formula; symmetry; case; theory; remark; surface energy γ [J/m²]
rhombohedral MgHg3Te4(11-20) surface; R3m; 11.5 Å slab; PET-OMAD-S (machine-learned potential); -; 0.21
tetragonal SrPdSb(100) surface; I41md; 6.7 Å slab; DFT-r2SCAN; -; 0.98
tetragonal SrGeN2(110) surface; I-42d; 8.0 Å slab; DFT-HSE06; -; 1.12
tetragonal Ni3Ge(100) surface; I4/mmm; 9.0 Å slab; SCAN+rVV10; doubtful: it includes the strain energy of another functional's geometry; 2.36
In3PAs2; I-4m2; (100) surface, 6.4 Å film; PET-MAD-S 1.6+D3(BJ) (machine-learned potential); -; 0.79
tetragonal ZnAl2Se4(101) surface; I-42m; 14.6 Å slab; DFT (LDA); doubtful: it includes the strain energy of another functional's geometry; 0.68
monoclinic Sc2Au6In(100) surface; C2/m; 8.7 Å slab; DFT-PBEsol; -; 1.36
monoclinic K2Sn3Te5(010) surface; C2/m; 9.0 Å slab; HISS; doubtful: it includes the strain energy of another functional's geometry; 0.24
rhombohedral NaNdSe2(11-20) surface; R-3m; 6.3 Å slab; SevenNet-l3i5 (machine-learned potential); -; 0.75
monoclinic Sc2CuGa2(010) surface; C2/m; 8.2 Å slab; DFT-r2SCAN; -; 1.68
cubic MoPd12(001) surface; Im-3; 3.7 Å slab; WC; doubtful: it includes the strain energy of another functional's geometry; 2.10
rhombohedral AgCu8(0001) surface; R-3; 12.5 Å slab; PET-OMAD-S (machine-learned potential); -; 1.68
monoclinic Ti4TaRu(010) surface; C2/m; 8.9 Å slab; vdW-DF3-opt1; doubtful: it includes the strain energy of another functional's geometry; 2.25
PdZn5; Amm2; (110) surface, 7.0 Å film; DFT-r2SCAN; -; 0.79
tetragonal LaNiCuSi2(100) surface; P4/nmm; 4.1 Å slab; DFT-HSE06; doubtful: it includes the strain energy of another functional's geometry; 1.41
tetragonal BaMgAgGe2(100) surface; I-4m2; 9.0 Å slab; DFT-PBEsol; -; 0.93
wolframite-type NiWO4(110) surface; -; 3.5 Å slab; DFT-PBEsol; not the ground state; 0.81
monoclinic Ca2AgGaN(010) surface; P21/m; 7.2 Å slab; r2SCAN+SOC; doubtful: it includes the strain energy of another functional's geometry; 0.98
HfSnO4; P2/c; (001) surface, 10.5 Å film; DFT (LDA); doubtful: it includes the strain energy of another functional's geometry; 1.80
Ta2NbCo9; R-3m; (0001) surface, 12.3 Å film; DFT-r2SCAN; -; 2.34
orthorhombic ZrIrGa2(110) surface; Cmcm; 7.7 Å slab; DFT-r2SCAN; -; 2.06
cubic HfAgCuIn(110) surface; F-43m; 11.5 Å slab; DFT-HSE06; doubtful: it includes the strain energy of another functional's geometry; 1.31
tetragonal SrZn2GeSi(100) surface; I4mm; 8.7 Å slab; r2SCAN+SOC; doubtful: it includes the strain energy of another functional's geometry; 0.87
rhombohedral CoPdNi3(11-20) surface; R3m; 6.3 Å slab; EAM (force field); -; 1.88
hexagonal Sc3AgAl3Ge2(10-10) surface; P-62m; 11.7 Å slab; DFT-PBEsol; -; 1.29
trigonal Zr3RuRh2(10-10) surface; P-3m1; 4.0 Å slab; DFT-HSE06; doubtful: it includes the strain energy of another functional's geometry; 1.94
Sr4SbTe2Cl; I4/mmm; (100) surface, 9.8 Å film; DFT-HSE06; -; 0.31
monoclinic ZrTi3Nb3(110) surface; P21/m; 7.7 Å slab; DFT-PBEsol; -; 2.15
tetragonal Zr2Ni2Sn(100) surface; P42/mnm; 10.5 Å slab; r2SCAN+rVV10; doubtful: it includes the strain energy of another functional's geometry; 2.24
tetragonal Ru4CoAl5(110) surface; P4/mmm; 8.3 Å slab; DFT-HSE06; doubtful: it includes the strain energy of another functional's geometry; 2.51
tetragonal MoPt(101) surface; P4/mmm; 4.5 Å slab; MEAM (force field); -; 2.31
tetragonal PtCu2(001) surface; I41/amd; 22.3 Å slab; vdW-DF3-opt2; doubtful: it includes the strain energy of another functional's geometry; 2.02